{"compound": "Ac₂PbSe", "space_group": "R3̄m", "method": "r2SCAN+rVV10", "net magnetic moment μ [μB per atom]": 0.0}
{"compound": "CsScP₂Se₆", "space_group": "P312", "method": "r2SCAN", "net magnetic moment μ [μB per atom]": 0.0}
{"compound": "ZnMn₂WN₄", "space_group": "Pmn2₁", "method": "r2SCAN", "net magnetic moment μ [μB per atom]": 0.0}
{"compound": "Cs2FeO4", "space_group": "Pnma", "method": "r2SCAN", "remark": "the magnetic order is undecided", "net magnetic moment μ [μB per atom]": 0.0}
{"compound": "TaNiGe", "space_group": "Pnma", "method": "r2SCAN", "net magnetic moment μ [μB per atom]": 0.0}
{"compound": "Ag₂ZnGeTe₄", "space_group": "P3m1", "method": "HSE06+D3", "net magnetic moment μ [μB per atom]": 0.0}
{"compound": "MoO₃ (molybdenum(VI) oxide)", "space_group": "Pc", "method": "r2SCAN+U", "net magnetic moment μ [μB per atom]": 0.0}
{"compound": "Cs₄Fe₃AuAl₃H₁₈", "space_group": "P2/m", "method": "r2SCAN+rVV10", "net magnetic moment μ [μB per atom]": 0.0}
{"compound": "TlBiSe₂ (thallium bismuth selenide)", "space_group": "R3̄m", "method": "HSEsol", "net magnetic moment μ [μB per atom]": 0.0}
{"compound": "Lu₂MoO₆", "space_group": "P321", "method": "r2SCAN+U", "net magnetic moment μ [μB per atom]": 0.0}
{"compound": "NbTe₃I", "space_group": "P1̄", "method": "r2SCAN+rVV10", "net magnetic moment μ [μB per atom]": 0.0}
{"compound": "full-Heusler ScPd₂Sn", "method": "r2SCAN+rVV10", "net magnetic moment μ [μB per atom]": 0.0}
{"compound": "CSe2", "space_group": "Cmce", "method": "HSE06+D3", "net magnetic moment μ [μB per atom]": 0.0}
{"compound": "Ti₆Ru₆AsP₅", "space_group": "Imm2", "method": "r2SCAN", "net magnetic moment μ [μB per atom]": 0.0}
{"compound": "Re₂SiP₂", "space_group": "P4̄c2", "method": "r2SCAN", "net magnetic moment μ [μB per atom]": 0.0}
{"compound": "TaCu₃Po₄", "space_group": "P4̄2m", "method": "r2SCAN", "net magnetic moment μ [μB per atom]": 0.0}
{"compound": "YScGaSbO₇", "space_group": "Imma", "method": "r2SCAN", "net magnetic moment μ [μB per atom]": 0.0}
{"compound": "Ba₂LaGaSe₅", "space_group": "Ima2", "method": "SCAN", "net magnetic moment μ [μB per atom]": 0.0}
{"compound": "YFe₃CoSb₁₂", "space_group": "R3̄", "method": "r2SCAN", "remark": "the magnetic order is undecided", "net magnetic moment μ [μB per atom]": 0.0}
{"compound": "Mg₂InH", "space_group": "P4/nmm", "method": "r2SCAN", "net magnetic moment μ [μB per atom]": 0.0}
{"compound": "HfTaIr₂SnBi", "space_group": "P4̄m2", "method": "r2SCAN", "net magnetic moment μ [μB per atom]": 0.0}
{"compound": "Be₃BAs₄", "space_group": "I4̄2m", "method": "r2SCAN", "net magnetic moment μ [μB per atom]": 0.0}
{"compound": "K₅Sr₂O₂", "space_group": "I4̄2m", "method": "r2SCAN", "net magnetic moment μ [μB per atom]": 0.0}
{"compound": "Pb₄MgSeS₄", "space_group": "C2/m", "method": "r2SCAN+rVV10", "net magnetic moment μ [μB per atom]": 0.0}
{"compound": "TlPb2BiAsF5", "space_group": "P3m1", "method": "rev-vdW-DF2", "net magnetic moment μ [μB per atom]": 0.0}
{"compound": "Ba₂Nb₂O₅", "space_group": "P4/mmm", "method": "r2SCAN", "net magnetic moment μ [μB per atom]": 0.0}
{"compound": "Ca₂CuZnAl₂Sb₂O₁₂", "space_group": "P4₂/n", "method": "r2SCAN", "remark": "the magnetic order is undecided", "net magnetic moment μ [μB per atom]": 0.1}
{"compound": "Ag2ZnSnTe4", "space_group": "I-4", "method": "HSE06", "net magnetic moment μ [μB per atom]": 0.0}
{"compound": "BaOs₂Ir₂B₄", "space_group": "P4̄", "method": "r2SCAN", "net magnetic moment μ [μB per atom]": 0.0}
{"compound": "Cd₂GaC", "space_group": "P3̄1m", "method": "r2SCAN", "net magnetic moment μ [μB per atom]": 0.0}
{"compound": "La4Pd3", "space_group": "I-43d", "method": "r2SCAN", "net magnetic moment μ [μB per atom]": 0.0}
{"compound": "Ba₂ErPaO₆", "space_group": "C2/m", "method": "r2SCAN+rVV10", "remark": "4f moments left out", "net magnetic moment μ [μB per atom]": 0.0}